NiAl (Pmmn, No. 59) was studied in HSE06, where its lowest Γ-point phonon frequency excluding acoustic modes (imaginary reported as negative) equals 117.7 cm⁻¹.
Ti2Se (P63/mmc) (-3.6% biaxial strain in the (0001) plane, other dimensions held) was studied in HSE06, where its lowest Γ-point phonon frequency excluding acoustic modes (imaginary reported as negative) equals 109.0 cm⁻¹.
Within r2SCAN, ordered In0.25Ga0.5Al0.25Sb (I-4, No. 82) is found to have a lowest Γ-point phonon frequency excluding acoustic modes (imaginary reported as negative) of 55.16 cm⁻¹, a mean phonon thermal conductivity κ_ph at a temperature of 300 K of 18.40 W/(m K), a lattice thermal conductivity κ_⊥ (normal to c) at room temperature of 18.87 W/(m K), a lattice thermal conductivity κ_L along c at room temperature of 17.47 W/(m K) and a direction-averaged lattice contribution to the thermal conductivity at room temperature with every element isotopically pure of 18.60 W/(m K).
Ba2PtAu (Amm2, No. 38) (pressure: 1.5 GPa) was studied in r2SCAN, where its lowest Γ-point phonon frequency excluding acoustic modes (imaginary reported as negative) equals 49.57 cm⁻¹.
Within PET-OMAD-S (machine-learned potential), ordered Cd0.5Mg0.5S0.5Se0.5 (P-4m2, No. 115) is found to have a lowest Γ-point phonon frequency excluding acoustic modes (imaginary reported as negative) of 39.21 cm⁻¹.
MgPbCdZnTe4 (P2/m) (on the lattice of MgPbCdSnTe4) was studied in MACE-MPA-0 (machine-learned potential), where its lowest Γ-point phonon frequency excluding acoustic modes (imaginary reported as negative) equals -92.94 cm⁻¹.
Within r²SCAN+D3(BJ), ZnAt2 (P-3m1, No. 164) is found to have a lowest Γ-point phonon frequency excluding acoustic modes (imaginary reported as negative) of 38.16 cm⁻¹.
Within PBEsol, HgBe3S2Se2 (Pmm2, No. 25) (ε_biax = +0.8% in the (001) plane) is found to have a lowest Γ-point phonon frequency excluding acoustic modes (imaginary reported as negative) of 34.42 cm⁻¹, a ⟨ε_∞⟩ of 6.990 and a static refractive index n(0) averaged over directions of 2.644.
Within PET-OMat-S (machine-learned potential), ordered Mg0.5Cd0.5Sc (P4/mmm, No. 123) (in the MgSc2In lattice) is found to have a lowest Γ-point phonon frequency excluding acoustic modes (imaginary reported as negative) of 116.8 cm⁻¹.
Within r2SCAN, Sr2MgPbTe4 (P2/m, No. 10) is found to have a lowest Γ-point phonon frequency excluding acoustic modes (imaginary reported as negative) of 43.23 cm⁻¹, a ⟨ε_∞⟩ of 7.532 and a static refractive index n(0) averaged over directions of 2.744.
HfS (I41md) was studied in r2SCAN, where its lowest Γ-point phonon frequency excluding acoustic modes (imaginary reported as negative) equals 124.8 cm⁻¹.
Within HSE06+D3(BJ), BaBi2O4 (C2/m, No. 12) (+2.4% (100) biaxial strain, out-of-plane dimension fixed) is found to have a lowest Γ-point phonon frequency excluding acoustic modes (imaginary reported as negative) of 40.05 cm⁻¹.